hybrid DFT (HSE06) run on AgY2AsTe2 (I-4m2) finished: heat of formation = -1.05 eV/atom
PET-OMat-S (machine-learned potential) run on Y3ZnAlIn (I4/mmm) finished: heat of formation = -0.44 eV/atom
DFT (r2SCAN) run on Cd2HgMg2S5 (R3m) finished: heat of formation = -1.03 eV/atom
mBEEF run on HfSn2SSe5 (P3m1) (remark: doubtful: it includes the strain energy of another functional's geometry) finished: heat of formation = -0.71 eV/atom
PBEsol+D3 run on Ga2SeS (Cm) (remark: doubtful: it includes the strain energy of another functional's geometry) finished: heat of formation = -0.58 eV/atom
MACE-MPA-0 (machine-learned potential) run on Ti2MnIr2CuGa2 (P-4m2) finished: heat of formation = -0.55 eV/atom
vdW-DF2 run on YAuSi (P63mc) (remark: doubtful: it includes the strain energy of another functional's geometry) finished: heat of formation = -0.60 eV/atom
MACE-MPA-0 (machine-learned potential) run on CsPdH3 (P63/mmc) finished: heat of formation = -0.26 eV/atom
r²SCAN+D3(BJ) run on AuSbS2 (Pnma) finished: heat of formation = -0.14 eV/atom
DFT (PBEsol) run on AgSi (Immm) finished: heat of formation = 0.19 eV/atom
vdW-DF-C09 run on CaAl2TiO6 (R-3) (remark: doubtful: it includes the strain energy of another functional's geometry) finished: heat of formation = -3.40 eV/atom
TM run on Na2LiTaS4 (P-42m) finished: heat of formation = -1.13 eV/atom
DFT (PBEsol) run on Zn4Se3SF4 (P1) finished: heat of formation = -1.27 eV/atom
LAK run on TiCoNiAl (Pmmm) (remark: doubtful: it includes the strain energy of another functional's geometry) finished: heat of formation = -0.36 eV/atom
TM run on lithium hexafluoroplumbate (P-31m) finished: heat of formation = -2.52 eV/atom
hybrid DFT (HSE06) run on CaNi2Si (P63/mmc) (remark: doubtful: it includes the strain energy of another functional's geometry) finished: heat of formation = -0.54 eV/atom
hybrid DFT (HSE06) run on La3CoSn (Pm-3m) finished: heat of formation = -0.37 eV/atom
SevenNet-0 (machine-learned potential) run on BaMg3Se4 (P63/mmc) finished: heat of formation = -1.35 eV/atom
DFT (r2SCAN) run on InGa6P5As2 (R3m) finished: heat of formation = -0.46 eV/atom
PET-MAD-S 1.6 (machine-learned potential) run on Au2TeSe (Cmc21) finished: heat of formation = 0.05 eV/atom
DFT (r2SCAN) run on YScGe2O7 (C2) finished: heat of formation = -2.81 eV/atom
DFT-LDA run on CdAl4As4Te (R3m) (remark: doubtful: it includes the strain energy of another functional's geometry) finished: heat of formation = -0.41 eV/atom
DFT (r2SCAN) run on BaSr2BPO3 (P63mc) finished: heat of formation = -2.55 eV/atom
hybrid DFT (HSE06) run on Cd2Pb2SeTe3 (R3m) finished: heat of formation = -0.46 eV/atom